DFT results

Task: estimate the DFT-r2SCAN result for the LaPtAuSi2 (100) surface [P4/nmm, #129] (12.9 Å thin film).
Answer: mean distance to the nearest neighbour 2.613 Å, distance between the film's outermost nuclei 11.03 Å and shortest distance between two atoms 2.393 Å

Task: estimate the DFT-HSE06 result for the Tl2Se5 (010) surface [C2/m, #12] (12.3 Å thin film).
Answer: mean distance to the nearest neighbour 2.585 Å, distance between the film's outermost nuclei 12.67 Å and shortest distance between two atoms 2.317 Å

Q: What does DFT-PBEsol give for the FeCoPt (110) surface [I4mm, #107] (5.7 Å thin film)?
A: The mean distance to the nearest neighbour is 2.437 Å, the distance between the film's outermost nuclei is 3.855 Å and the shortest distance between two atoms is 2.317 Å.

Task: estimate the DFT-r2SCAN result for the RuIr (10-10) surface [P-3m1, #164] (9.4 Å thin film).
Answer: mean distance to the nearest neighbour 2.618 Å, distance between the film's outermost nuclei 7.629 Å and shortest distance between two atoms 2.585 Å

Task: estimate the DFT-PBEsol result for the RhCo4Ga5 (110) surface [P4/mmm, #123] (4.1 Å thin film).
Answer: mean distance to the nearest neighbour 2.477 Å, distance between the film's outermost nuclei 2.515 Å and shortest distance between two atoms 2.458 Å

Task: estimate the DFT-r2SCAN result for the In2AsBi (110) surface [I-42d, #122] (9.2 Å thin film).
Answer: mean distance to the nearest neighbour 2.708 Å, distance between the film's outermost nuclei 7.528 Å and shortest distance between two atoms 2.623 Å

Q: What does DFT-HSE06 give for a (0001) slab of lanthanum oxide (La2O3) [R-3c, #167] (10.3 Å thin film)?
A: The mean distance to the nearest neighbour is 2.306 Å, the distance between the film's outermost nuclei is 9.282 Å and the shortest distance between two atoms is 2.165 Å.

Task: estimate the DFT-r2SCAN result for the ordered Ba0.75Sr0.25 (100) surface [C2/m, #12] (12.2 Å thin film).
Answer: mean distance to the nearest neighbour 4.433 Å, distance between the film's outermost nuclei 9.694 Å and shortest distance between two atoms 4.365 Å